- fragmentation of adsorbed SiH2N(CH3)2 into N(CH3)2 and SiH2 adspecies on Si-terminated Mo3Si(110): rev-vdW-DF2 (remark: further bonds break past the saddle) length of the breaking N-Si bond in the transition state 2.84 Å, absolute value of the transition-state imaginary frequency, frozen slab 133 cm⁻¹, Bader charge on the adsorbate in the transition state (net) -0.88 e, ZPE correction to the forward barrier -0.09 eV
- a free-standing (101) film of 4 cation layers cut from polar orthorhombic (Pca21) Hf0.5Zr0.5O2, polar axis c, Hf and Zr in alternate planes, with 1 × (OH⁻ added on the positive face and H⁺ added on the negative face) per 37 Å² cell: r2SCAN+rVV10 (remark: not checked against measurements) Δd_1,2/d_bulk (cation layers counted from the positive-polarization face) -12.2 %, Δd_2,3/d_bulk (cation layers counted from the positive-polarization face) 8.7 %, Δd_3,4/d_bulk (cation layers counted from the positive-polarization face) -14.0 %
- interstitial B at the coincidence interface of C54 TiSi2(001) with Ti-terminated TiN(111), one solute atom per 1.38 nm², matched at 7:19 surface cells, rotated by 4.2°, TiN strained by -3.1% and -3.6%, with a the shortest axis and c the longest: PBEsol (remark: not checked against measurements; an idealized interface, with no sites tried inside the TiN; the host has moments that may be an artifact; the interface was relaxed in a higher electronic state) lowest segregation energy relative to an interstitial site in bulk TiSi2 (negative = favored) -1.16 eV
- Ir-doped Ru(0001) with 0.25 ML Ir substituted in the surface layer: RPBE (remark: the added element's arrangement is assumed) WF 4.96 eV
- Si(100)-(2×1):H with one H on each dimer atom, etch step H2O2(g) → H2O (near the surface, with no covalent bond to it) + O (on the site's own Si and its neighbour Ge), with the surface's Si-Ge (the named bond) parted (the first reaction of H2O2 near the Si-Ge dimer bond of (*Ge)2(*GeH)SiH; Ge in place of three of the site's Si neighbours), 1.18 nm² cell: rev-vdW-DF2//r2SCAN+rVV10 (remark: not checked against measurements) adsorption energy of the reactant in the initial state, negative when bound -0.21 eV, reaction energy with the separated reactants as the zero of energy -4.47 eV
- CuCl2(001), reaction Cu* + 2 Cl* + 2 Hhfac(g) → Cu vacancy + Cu(hfac)2(g) + 2 HCl(g) at a top Cu atom (originally bonded to 4 Cl), 1.67 nm² cell: r2SCAN+rVV10 (remark: this method missed its lab check on which materials etch; a lower magnetic state may exist) overall reaction energy per atom removed 2.86 eV
- aniline adsorbed on Ge(100)-(2×1), with one Cl on each dimer atom, coverage 0.78 per nm², intact: rev-vdW-DF2//r2SCAN+rVV10 (remark: not checked against measurements) adsorption energy (negative if bound) -0.41 eV
- adsorbate-free Mo(110) surface, ordered monolayer of the carboxylic acid C3H6O2 (R-COOH → RCOO* + ½ H2, R = ethyl), 3.58 molecules per nm², 1 per cell: optB88-vdW on rev-vdW-DF2 geometries (remark: this kind of calculation missed its lab check; such changes were mostly too negative; noisy by about 0.05 eV; a carboxylate has bent over, and binds through its carbon too) ΔWF upon coating -0.90 eV
- amorphous indium gallium oxide with an atomic In:Ga ratio of 3:1, In atom (bonded to 5 O; to 6 O without the defect; 3.02 Å from the defect) at an O vacancy (charge 0; the missing O was bonded to 4 In; nearest metals In at 1.9 Å, In at 2.1 Å, In at 2.3 Å, In at 3.0 Å and Ga at 3.2 Å): r2SCAN (remark: such values missed their lab check, which had only other elements; a learned potential made the glass; it may ionize in a larger cell) QCC C_Q for In-115 -307 MHz, electric field gradient asymmetry parameter 0.82
- α-alumina (R-3c), nitrogen-on-oxygen substitution: DD-RSH-CAM (remark: the host's gap may be too wide; this method missed its lab check) charge-state transition level (0/-) referenced to the VBM 4.36 eV, charge-state transition level (0/-) under the CBM 5.62 eV
- low-density a-InGaZnO4 model with ρ = 5.53 g·cm⁻³, O atom (bonded to 1 In and 3 Zn; 3.35 Å from the defect) at an O vacancy holding two H (charge +2; as one H on metal and a hydroxyl; the missing O was bonded to 2 In and 1 Zn; nearest metals In at 2.1 Å, In at 2.1 Å, Zn at 2.6 Å, Zn at 3.6 Å and Zn at 3.6 Å): r2SCAN (remark: not checked against measurements; a learned potential made the glass; without the cell's charged background, about 0.2 eV higher per unit of positive charge; with the core hole its sign may differ) initial-state oxygen 1s core-electron binding energy minus its mean value in the film without defects 0.43 eV, initial-state O 1s core-level binding energy shift relative to the same atom in the defect-free structure 0.31 eV
- amorphous Ga2O3, O atom (bonded to 3 Ga; 2.85 Å from the defect) at an O vacancy holding two H (charge +2; as one H on metal and a hydroxyl; the missing O was bonded to 3 Ga; nearest metals Ga at 1.8 Å, Ga at 1.9 Å, Ga at 2.2 Å, Ga at 2.8 Å and Ga at 2.9 Å): r2SCAN (remark: not checked against measurements; a learned potential made the glass; without the cell's charged background, about 0.2 eV higher per unit of positive charge; with the core hole its sign may differ) initial-state oxygen 1s core-electron binding energy minus its mean value in the film without defects 0.95 eV, initial-state O 1s core-level binding energy shift relative to the same atom in the defect-free structure 0.42 eV
- benzaldehyde adsorbed on TiN(111), with a full layer of O in the places of the next N, and H on one O in three, coverage 1.08 per nm², intact: r2SCAN+rVV10 (remark: an idealized termination; a bond of the surface opens) E_def,surf 3.02 eV, adsorbate preparation energy 1.15 eV, adsorbate-surface interaction energy E_int at the adsorbed geometry -5.21 eV, non-local van der Waals contribution to the adsorption energy -0.36 eV
- the aqueous cleavage of the Si-Si bond of Si(SiH3)F2-SiH3 (a cluster model of silicon) by OH⁻, 3 further explicit waters, etchant at 1 mol/L, associative path: DLPNO-CCSD(T)/CBS//B3LYP-D4 plus ωB97M-V/SMD solvation (remark: this method missed its lab check) free energy of activation ΔG_act (25 °C, max. rise from reactants or any prior minimum) 44.6 kJ mol⁻¹, log10 of the per-bond transition state theory rate in s⁻¹ at 25 °C in 1 M etchant 5.0
- gas-phase formation of MoO2(SiH3)I and HI from MoO2I2 and SiH4 by silylation: PBE0-D3(BJ)//ωB97X-D3(BJ) (remark: not checked against measurements; a species has a lower, rearranged form) ΔHr(T = 298 K) 111.9 kJ mol⁻¹
- hexafluoroacetylacetone (enol) adsorbed on Si0.5Ge0.5(100)-(2×1), with one Cl on each dimer atom, coverage 0.82 per nm², intact: r2SCAN+rVV10 (remark: one random arrangement of the alloy) net Bader charge of the adsorbate -0.01 e, vacuum level shift upon adsorption -0.09 eV